Simulation summary

According to HSE06 on r2SCAN+rVV10 geometries, Si-doped polar orthorhombic HfO2 (Pca2₁) with Si on 6.25% of cation sites ((111) thin film, in-plane biaxial strain +2%, one Hf30Si2O64 quasirandom supercell, homogeneous ferroelectric switching with the path passing through the tetragonal polymorph) (remark: the polar phase is strongly distorted; the tetragonal structure is distorted) has a theoretical energy band gap (at the transition state) of 6.11 eV.
At the LAK on r2SCAN geometries level, a Ga atom (bonded to 4 O; 3.52 Å from the defect) at an O vacancy holding two H (charge +2; as one H on metal and a hydroxyl; the missing O was bonded to 3 In and 1 Zn; nearest metals In at 1.8 Å, Zn at 2.0 Å, In at 2.4 Å, In at 2.6 Å and Ga at 3.5 Å) in amorphous InGaZnO4 (a-InGaZnO4) (remark: such values missed their lab check; a learned potential made the glass; includes a lasting rearrangement of the glass) shows a C_Q (e²qQ/h) of ⁷¹Ga of -10.4 MHz.
At the rev-vdW-DF2//r2SCAN+rVV10 level, SiCl4 on β-Si3N4(10-10) with surface coverages of 4.5 NH2/nm² and 4.5 NH/nm² (not dissociated, surface concentration 0.76E14 cm-2) (remark: not checked against measurements) shows an energy of adsorption, negative when adsorption is favorable of -0.74 eV.
According to transition-state theory on rev-vdW-DF2//r2SCAN+rVV10, the reaction PC4H11O3* + PC4H10O3* → P2C8H19O5* + H2O* at a full inhibitor layer of butylphosphonic acid (bound by BuPO3H2 → PC4H10O3* + ½ H2; 5.7 per nm²) on bare ruthenium(0001) (lateral cell area: 1.57 nm²) (remark: r2SCAN+rVV10 missed its lab check on layers' densities and losses; a lower path may exist; faster ways of decomposing weren't searched; other bonds change too; the product can fall back, so it assumes a further step that takes 1 s; the products may lie far above their lowest places) has a log10 of the net rate per site in s⁻¹ at 150 °C, for this reaction in the absence of competing ones of -12.3, a log10 of the net rate per site in s⁻¹ at 250 °C, for this reaction in the absence of competing ones of -9.9, a log10 of the net rate per site in s⁻¹ at 350 °C, for this reaction in the absence of competing ones of -8.3 and a log10 of the net rate per site in s⁻¹ at 450 °C, for this reaction in the absence of competing ones of -7.1.
At the PBEsol ΔSCF on r2SCAN+rVV10 geometries level, an N atom (bonded to 2 H and C, and to Al of the surface) of intact adsorbed aniline on amorphous Al2O3 with 7.2 OH per nm² (coverage 0.90 per nm²) (remark: not checked against measurements; one small patch, and a learned potential made the glass; the surface is metastable, as it has a lower form) shows a N 1s core-level shift (CLS) referenced to N bonded to 2 H and C in a free aniline molecule of 0.80 eV.
At the scalar-relativistic LDA level, an isolated pair of neutral He and Sn atoms (lowest electronic state found, relative to the separate atoms) (remark: not checked against measurements) shows an interaction energy ΔE_int at 0.1 Å of 6727.8 eV, an interaction energy ΔE_int at 0.125 Å of 4643.9 eV, an interaction energy ΔE_int at 0.15 Å of 3382.0 eV, an interaction energy ΔE_int at 0.2 Å of 2011.8 eV, an interaction energy ΔE_int at 0.25 Å of 1303.6 eV and an interaction energy ΔE_int at 0.3 Å of 875.4 eV.
According to transition-state theory on HSE06-D3(BJ)//r2SCAN+rVV10, the reaction O-[C3H9Si]* + HfCl4 → O-HfCl3* + [C3H9Si]Cl at a full inhibitor layer of (dimethylamino)trimethylsilane (bound by SiMe3(NMe2) + H* → SiC3H9* + C2H7N; 2.5 per nm²), less one molecule per cell, on amorphous HfO2 with 6.7 OH per nm² (1.19 nm² cell, gas at 10 Pa) (remark: not checked against measurements; one patch of a glass that a learned potential made; with estimated vibrations) has a log10 of the net rate per site in s⁻¹ at 150 °C, for this reaction in the absence of competing ones of -16.4, a log10 of the net rate per site in s⁻¹ at 250 °C, for this reaction in the absence of competing ones of -10.8 and a log10 of the net rate per site in s⁻¹ at 350 °C, for this reaction in the absence of competing ones of -6.9.
According to PBE0-D3(BJ)//ωB97X-D3(BJ), the electron-induced heterolytic dissociation CoH(CO)4 → CoH(CO)3⁻ + CO⁺ in the gas phase (remark: not checked against measurements; the double hybrid and the other functionals disagree) has a thermochemical threshold Eth(0 K) of 13.76 eV.
According to a collision-limit estimate on ωB97M(2)//PBE0-D3(BJ), the gas-phase reaction LuH3 → LuH2 + H (remark: not checked against measurements) has a common logarithm of an upper bound on the high-pressure-limit rate constant in s⁻¹ at 200 °C of -16.2, a common logarithm of an upper bound on the high-pressure-limit rate constant in s⁻¹ at 300 °C of -10.6 and a common logarithm of an upper bound on the high-pressure-limit rate constant in s⁻¹ at 400 °C of -6.6.
At the rev-vdW-DF2 level, substitutional Cr on the Pt site in freestanding 1T-PtSe2 monolayer (remark: not checked against measurements) shows a formation energy when neutral (from bcc Cr and fcc Pt) of 0.33 eV.
At the r2SCAN-D4//ωB97X-D3(BJ) level, the gas-phase ion-pair formation e⁻ + AlMeI2 → AlMeI⁺ + I⁻ + e⁻ (remark: not checked against measurements) shows a thermochemical threshold Eth(0 K) of 7.27 eV.
According to rev-vdW-DF2, CH3NH2 adsorbed on the Mo (110) facet (remark: this method missed its lab check) has an Ead (negative = bound) of -1.28 eV and an energy of formation from CH4(g), NH3(g) and H2(g) of -0.25 eV.
At the scalar-relativistic Hartree-Fock level, an isolated pair of neutral C and I atoms (lowest electronic state found, spin-unrestricted) (remark: unlike r2SCAN's) shows a Nα − Nβ at R = 0.35 Å of 3, a Nα − Nβ at R = 0.7 Å of 3 and a Nα − Nβ at R = 1.1 Å of 3.
At the r²SCAN level, SiGe (F-43m) with Sn replacing 3.7% of the Ge atoms (8.7×10²⁰ cm⁻³) (periodically doped ordered alloy, neutral impurities, r2SCAN cell parameters from before doping, excluding SOC) (remark: the same calculation in HSE06 missed its lab check) shows a theoretical doping-induced band gap change between the host-like band edges of -0.033 eV.
According to r²SCAN, the Au adatom on Al-terminated fluorite AuAl2(111) (most stable termination, unreconstructed) (remark: not checked against measurements; this ideal face wouldn't be stable in equilibrium) has a HTST prefactor of 2.6 THz and a modulus of the imaginary vibrational frequency at the saddle point of 0.9 THz.
According to a collision-limit estimate on ωB97M-V//PBE0-D3(BJ), the gas-phase reaction Ge(triaz)2 → Ge(triaz) + triaz (triaz: 1,3-diisopropyltriazenido) (remark: not checked against measurements) has a common logarithm of an upper bound on the high-pressure-limit rate constant in s⁻¹ at 200 °C of -9.9, a common logarithm of an upper bound on the high-pressure-limit rate constant in s⁻¹ at 300 °C of -4.4 and a common logarithm of an upper bound on the high-pressure-limit rate constant in s⁻¹ at 400 °C of -0.5.